{"formula": "monoclinic K₂Zn₂Mo₃O₁₂", "sg": "P2₁/c", "case": "neutral Vac_Zn defect, Zn-rich", "xc": "r2SCAN+U", "defect formation energy [eV]": 6.08}
{"formula": "monoclinic PbMnO₃", "sg": "C2/c", "case": "neutral Vac_O defect, O-rich", "xc": "r2SCAN", "defect formation energy [eV]": 1.96}
{"formula": "hexagonal BiPd₂Te₂", "sg": "P6₃/mmc", "case": "neutral Vac_Te defect, Te-rich", "xc": "r2SCAN+rVV10", "defect formation energy [eV]": 1.58}
{"formula": "tetragonal Al₂CTe", "sg": "I-42d", "case": "neutral Vac_Al defect, Al-rich", "xc": "r2SCAN", "defect formation energy [eV]": 3.89}
{"formula": "tetragonal Cu₂BeSiTe₄", "sg": "I-42m", "case": "neutral Vac_Si defect, Si-rich", "xc": "r2SCAN+rVV10", "defect formation energy [eV]": 1.06}
{"formula": "monoclinic Ca₂YBiO₆", "sg": "P2₁/c", "case": "neutral Vac_Bi defect, Bi-rich", "xc": "r2SCAN", "defect formation energy [eV]": 9.45}
{"formula": "Mg2CdO3", "sg": "P-3m1", "case": "neutral O vacancy, O-rich", "xc": "r2SCAN", "defect formation energy [eV]": 4.40}
{"formula": "monoclinic Pb₅Bi₄", "sg": "C2/m", "case": "neutral Vac_Pb defect, Pb-rich", "xc": "r2SCAN+rVV10", "defect formation energy [eV]": 0.48}
{"formula": "monoclinic WO₃", "sg": "P2₁/c", "case": "neutral Vac_O defect, O-rich", "xc": "r2SCAN", "defect formation energy [eV]": 3.77}
{"formula": "tetragonal CuGaGeS₄", "sg": "I-4", "case": "neutral Vac_S defect, S-rich", "xc": "r2SCAN+rVV10", "defect formation energy [eV]": 2.25}
{"formula": "o-HfO₂", "sg": "Pca2₁", "case": "neutral Vac_O defect, O-rich", "xc": "r2SCAN", "defect formation energy [eV]": 6.58}
{"formula": "tetragonal La₃MnN₅", "sg": "I4/mcm", "case": "neutral Vac_N defect, N-rich", "xc": "r2SCAN+rVV10", "defect formation energy [eV]": 0.08}